Calculated properties

When Os on Ga's site in InGaZnO4 in P2/m (Ga and Zn ordered in rows, charge +3, spin 1, about Cs symmetry, nucleus: O with 1 Os at 1.80 Å, 1 Ga at 2.10 Å and 1 Zn at 2.19 Å, 1.8 Å from the atom with the most spin, mean of 2 alike) is calculated with DD-PBE0 on HSE06 geometries, the ¹⁷O A_iso is -7.40 MHz, the anisotropic part b of the ¹⁷O hyperfine interaction (A∥ = a_iso + 2b) is -14.0 MHz, the electric quadrupole interaction constant eQV_zz/h of O-17 is 6.44 MHz and the spin density integrated over the atom's Voronoi cell is 0.148 electrons.
When the gas-phase reaction Al(iPr-amd)I2 → Al(CH3)I2 + CH3CH(CH3)NCNCH(CH3)CH3 (iPr-amd: N,N'-diisopropylacetamidinate) is calculated with r2SCAN+rVV10//PBE0-D3(BJ) (remark: not checked against measurements), the ΔH_rxn at 298 K is 281.5 kJ mol⁻¹.
When the electron-induced ion-pair dissociation of gaseous Fe(CO)3(PH3) into CO⁺ and Fe(CO)2(PH3)⁻ is calculated with r2SCAN-D4//ωB97X-D3(BJ) (remark: not checked against measurements; the double hybrid and the other functionals disagree; a ground state's spin is unsure), the thermochemical onset at 0 K is 14.37 eV.
When the reaction of adsorbed N,N'-dimethylacetamidinate with adsorbed H2O to give adsorbed N,N'-dimethylacetamidine and adsorbed OH on Ru(10-15) (HMe-amd: N,N'-dimethylacetamidine, Me-amd: N,N'-dimethylacetamidinate) is calculated with optB88-vdW//rev-vdW-DF2 (remark: not checked against measurements), the reaction energy with each species adsorbed separately is -0.39 eV.
When the gas-phase dissociation AlMe2Cl⁻ → AlMeCl + CH3⁻ is calculated with ωB97M-V//ωB97X-D3(BJ) (remark: not checked against measurements), the ΔE_diss(0 K) is 3.78 eV.
We ran RPBE + defect scattering theory on a Ti atom occupying an Al lattice site (Ti(Al)) in Ni2Al3 intermetallic in P-3m1, no. 164 (Wyckoff position 1a of Al) (remark: not checked against measurements) and found that its average residual resistivity per at.% over crystal directions, dilute limit is 15.0 μΩ cm per at.%.
When a 180° ferroelectric domain wall lying in the (11-20) plane of wurtzite ZnS ({11-20} inversion domain boundary, biaxially strained by -2% in the plane normal to [0001]) is calculated with r2SCAN+rVV10, the avg. Zn bond length, mid-domain is 2.306 Å, the d_mean(Zn) at the domain wall is 2.301 Å and the mean Zn bond length at the transition state for domain-wall motion is 2.292 Å.
When a C atom (bonded to 3 H and O) of intact adsorbed SiMe3(OMe) on O(2×1)/Mo(110) with threefold-hollow adsorption at θ_O = 0.5 (at a coverage of 0.89/nm²) is calculated with r2SCAN on r2SCAN+rVV10 geometries (remark: at best metastable, as a reacted form is lower), the ground-state Bader charge of C is 0.41 e, the net Bader charge of the core-ionized carbon atom, core-hole charge included is -0.63 e and the adsorbate's uptake of Bader electrons in response to core ionisation (overstates the charge transfer) is 0.35.
When Cu(hfac) adsorbed on Al-terminated θ-CuAl2(001) (hfac: hexafluoroacetylacetonate) is calculated with rev-vdW-DF2, the d_max(C-C) within the adsorbate is 1.53 Å and the longest C-F bond length in the adsorbate is 1.37 Å.
We ran PBEsol on r2SCAN geometries on a Co atom occupying a Ti lattice site (Co(Ti)) in TiN (titanium nitride) in Fm-3m, no. 225 (remark: not checked against measurements) and found that its dissolution energy of Co with elemental bulk Co and Ti as reference states is 4.41 eV.
When wurtzite Al0.67Sc0.33N:Zn (12.5% of cation sites) with compensating N vacancies (4.17% of N sites) (zero stress, single Al26Sc16Zn6N46 SQS, homogeneous polarization switching via the nonpolar h-BN-like phase) is calculated with HSE06 on r2SCAN+rVV10 geometries, the theoretical VBM–CBM gap (at the transition state) is 1.53 eV.
We ran HSE06 on r2SCAN+rVV10 geometries on a free-standing (010) film of 6 cation layers cut from polar orthorhombic (Pca21) ZrO2 (polar axis c, with 4 H2O taken up on each face per 27 Å² cell) (remark: not checked against measurements; some molecules are loosely bound and turn easily; sensitive to the arrangement of H) and found that its abs. face-to-face vacuum-level offset is 1.53 eV and its ionization energy shift with respect to the bare film (referenced to the bulk band edge, average of both faces) is -0.60 eV.
When C in Fd-3m (under a constant hydrostatic tension of 2 GPa) is calculated with DFT-r2SCAN, the lattice parameter a is 3.564 Å. Measurements on C (diamond, Fd-3m) at ambient pressure find a = 3.567 Å (natural diamond).
We ran transition-state theory on rev-vdW-DF2//r2SCAN+rVV10 on the reaction MoO2(acac)2 → MoO(acac)2* + O* (with further changes of bonds; MoO2(acac)2 = bis(acetylacetonato)dioxomolybdenum) on clean TiSi2(001) with the C54 structure (1.57 nm² slab cell, gas phase at 10 Pa) (remark: this method missed its lab check on sticking probabilities; a higher saddle may lie on the way; includes a rearrangement of the surface; its electronic state is in doubt; other bonds change too; the slab has a lower form) and found that its log10(net TOF / s⁻¹) at 150 °C, without competing reactions is 4.2, its log10(net TOF / s⁻¹) at 250 °C, without competing reactions is 4.1, its log10(net TOF / s⁻¹) at 350 °C, without competing reactions is 4.1 and its log10(net TOF / s⁻¹) at 450 °C, without competing reactions is 4.0.
We ran harmonic transition-state theory on rev-vdW-DF2 on the reaction MoO2Br2* + SiCl3* → MoO2Br* + SiBrCl3* on Si-terminated hexagonal MoSi2(10-11) (remark: this method missed its lab check on barriers; the surface itself rearranges; a lower path, on which other bonds change too, may exist; further bonds break past the saddle) and found that its log10 of the forward rate coefficient in s⁻¹ per surface site at 200 °C, for unit coverages of the reactants is 2.0, its log10 of the forward rate coefficient in s⁻¹ per surface site at 300 °C, for unit coverages of the reactants is 3.8, its log10 of the forward rate coefficient in s⁻¹ per surface site at 400 °C, for unit coverages of the reactants is 5.1 and its lg(k_rev/s⁻¹) at 300 °C, site-normalised, unit coverages is 7.3.
When gaseous MnI (name: manganese monoiodide) is calculated with ωB97M-V//ωB97X-D3(BJ) (remark: not checked against measurements; probably a little low, as the bonds to iodine come out too short), the vertical electron affinity is 1.58 eV and the vertical detachment energy (VDE) of the anion is 1.94 eV.